Simulation summary

DFT (r2SCAN) gives Ge_{Si}-C_{N} in beta-Si3N4 (charge +1, C1 symmetry, atom: the defect's C, with 1 N, 2 Si and 1 Ge as neighbours) a largest principal self-force constant with all other atoms frozen of 29.7 eV/Å², an intermediate principal value of the onsite force-constant tensor Φ_ii (all other atoms clamped) of 28.6 eV/Å² and an on-site force constant along the softest direction (all other atoms fixed) of 13.9 eV/Å².
DFT (r2SCAN) predicts that P_{Si} in α-quartz SiO2 (charge +1, C2 symmetry, atom: the defect's P, with 4 O as neighbours) has a largest principal self-force constant with all other atoms frozen of 69.3 eV/Å², an intermediate principal value of the onsite force-constant tensor Φ_ii (all other atoms clamped) of 65.7 eV/Å² and an on-site force constant along the softest direction (all other atoms fixed) of 64.2 eV/Å².
DFT (r2SCAN) predicts that interstitial H next to interstitial O in α-Al2O3 (R-3c) (charge +1, C1 symmetry, atom: the defect's H, with 1 O as neighbours) has a largest principal self-force constant with all other atoms frozen of 16.6 eV/Å², an intermediate principal value of the onsite force-constant tensor Φ_ii (all other atoms clamped) of 9.01 eV/Å², an on-site force constant along the softest direction (all other atoms fixed) of 5.12 eV/Å² and a H − D isotopic difference in harmonic zero-point vibrational energy (ZPVE) of 86 meV.
DFT (r2SCAN) predicts that N_{i}-Nb_{Hf} in monoclinic HfO2 (P21/c) (charge +4, C1 symmetry, atom: the defect's N, with 3 O, 1 Nb and 2 Hf as neighbours) has a largest principal self-force constant with all other atoms frozen of 41.2 eV/Å², an intermediate principal value of the onsite force-constant tensor Φ_ii (all other atoms clamped) of 27.4 eV/Å² and an on-site force constant along the softest direction (all other atoms fixed) of 22.5 eV/Å².
DFT (r2SCAN) predicts that Ag on Si's site next to interstitial H in diamond cubic Si (Fd-3m) (charge -1, Cs symmetry, atom: the defect's H, with 1 Si and 1 Ag as neighbours) has a largest principal self-force constant with all other atoms frozen of 11.2 eV/Å², an intermediate principal value of the onsite force-constant tensor Φ_ii (all other atoms clamped) of 5.26 eV/Å², an on-site force constant along the softest direction (all other atoms fixed) of 0.37 eV/Å² and a H − D isotopic difference in harmonic zero-point vibrational energy (ZPVE) of 58 meV.
DFT (r2SCAN) predicts that F on C's site next to P on C's site in 4H-SiC (P63mc) (4H polytype, charge 0, C1 symmetry, atom: the defect's F, with 1 Si as neighbours) (remark: the structure may be metastable in r2SCAN) has a largest principal self-force constant with all other atoms frozen of 36.2 eV/Å², an intermediate principal value of the onsite force-constant tensor Φ_ii (all other atoms clamped) of 3.10 eV/Å² and an on-site force constant along the softest direction (all other atoms fixed) of 2.24 eV/Å².